{"formula": "CaO4Se", "sg": "I41/amd", "xc": "HISS+SOC", "calculated minimum direct band gap [eV]": 6.965}
{"formula": "C5Ti4", "sg": "I4/m", "case": "using the Ti4N5 cell parameters", "xc": "r2SCAN", "remark": "without LO-TO splitting", "highest Γ-point phonon frequency [cm-1]": 689}
{"formula": "CGe", "sg": "P42/mnm", "case": "using the SiC cell parameters", "xc": "r2SCAN", "remark": "without LO-TO splitting", "highest Γ-point phonon frequency [cm-1]": 983}
{"formula": "Nb4NiPd3Ta4", "sg": "I4mm", "case": "external pressure of 1.5 GPa", "xc": "HSE06", "volume [Å³/atom]": 16.4}